Simulation summary

Crystal  Space group  Case  Functional  Mean outward shift of the defect site's first shell of neighbours [Å]  Largest shift of a host atom [Å]
rhombohedral KNaSb2O6  R3, #146  neutral Na vacancy, 40-atom cell  PBE  0.044  0.291
orthorhombic Sn3SiO8  Cmmm, #65  neutral Sn vacancy (site 2 of 2), 24-atom cell  PBE  0.114  0.198
NiSb2  Pnnm  neutral Ni vacancy, 24-atom cell  r2SCAN  -0.020  0.058
InAlO3  R32  neutral Al vacancy, 40-atom cell  PBEsol  0.225  0.269
monoclinic Cd4Hg2SSe5  Cm, #8  neutral Cd vacancy (site 1 of 4), 36-atom cell  r2SCAN  -0.216  0.273
2H-MoS2  P63/mmc, #194  neutral Mo vacancy, 24-atom cell  rev-vdW-DF2  -0.009  0.029
SrPtAs  P63/mmc  neutral Pt vacancy, 24-atom cell  r2SCAN  0.068  0.068
rhombohedral Y2ScAlN4  R-3m, #166  neutral Sc vacancy, 32-atom cell  LDA  0.146  0.146
tetragonal Li2PtH4  I4/mmm, #139  neutral H vacancy, 28-atom cell  r2SCAN  -0.010  0.132
fluorite-type CoSi2  Fm-3m, #225  neutral Co-on-Si antisite defect, 24-atom cell  PBE  -0.012  0.013
cubic RbKRhF6  F-43m, #216  neutral Rb vacancy, 36-atom cell  PBEsol  0.064  0.070
Sn2GeSiO8  P2  neutral Ge-on-Si antisite, 48-atom cell  r2SCAN  0.077  0.093
tetragonal HfZr3O8  P-42m, #111  neutral Zr vacancy (4-fold site), 24-atom cell  PBEsol  0.057  0.282
monoclinic Cd2Hg3Se2Te3  Cm, #8  neutral Hg vacancy (site 3 of 3), 30-atom cell  PBE  -0.276  0.310
cubic InTiF4  P-43m, #215  neutral In vacancy, 24-atom cell  PBEsol  0.097  0.097
defect chalcopyrite HgGa2Se4  -  neutral Ga vacancy (site 1 of 2), 35-atom cell  PBEsol  -0.319  0.895